DFT results

wurtzite gallium nitride (P6_3mc), Re dopant on a Ga site, charge +2, spin 1, about C3v symmetry, nucleus: Ga with 4 N at 1.92 to 2.04 Å, 3.21 Å from the atom with the most spin, mean of 3 alike by PBEsol on HSE06 geometries (remark: the isotropic part lacks core polarization) -> isotropic ⁶⁹Ga hyperfine coupling a 56.4 MHz, axial ⁶⁹Ga hyperfine coupling b (A∥ = a + 2b) 3.94 MHz